{"formula": "Ag3SO3F3", "sg": "No. 146", "xc": "r2SCAN meta-GGA", "formation energy from the elements [eV atom⁻¹]": -1.02}
{"formula": "MoCo7", "sg": "P-6m2", "xc": "DFT (PBEsol)", "V/N [Å^3/atom]": 10.7}
{"formula": "NiTiO3", "sg": "R-3", "case": "R-3 order with 62% unlike pairs", "xc": "mTASK", "remark": "not the ground state", "magnetic moment per atom [Bohr magnetons per atom]": 0.40}
{"formula": "SrVMnP2", "sg": "No. 119", "xc": "r2SCAN meta-GGA", "remark": "doubtful", "electronic DOS in a window of about ±0.2 eV centered on the Fermi energy [states/eV per atom]": 0.308, "spin polarisation in the vicinity of the Fermi level [%]": -83.37, "largest atomic spin magnetic moment [μ_B]": 3.591, "orbital magnetic moment of the most magnetic element [μ_B]": 0.017}
{"formula": "HT-CuCN", "sg": "R3m", "case": "on the lattice of AgCN", "xc": "MACE-MPA-0+D3(BJ) (machine-learned potential)", "elastic tensor component C44 [GPa]": 14.74, "Poisson's ratio (Voigt–Reuss–Hill average)": 0.156}
{"formula": "Fe2CoAlC", "sg": "No. 123", "case": "pressurized to 6 GPa", "xc": "OFR2", "calculated Eg [eV]": 0.00}
{"formula": "Cs3WO8", "sg": "I-42m", "xc": "DFT (PBEsol)", "calculated Eg [eV]": 0.00}
{"formula": "ordered BeSiP1.5As0.5", "sg": "No. 6", "case": "ordered P1 structure with 50% unlike-atom pairs", "xc": "r²SCAN+rVV10", "remark": "doubtful: it includes the strain energy of another functional's geometry", "formation energy from the elements [eV atom⁻¹]": -0.33}